## Pd14AuGe [No. 38]
r2SCAN results
average Pd Bader charge: -0.02 e
average Au Bader charge: -0.21 e
average Ge Bader charge: 0.54 e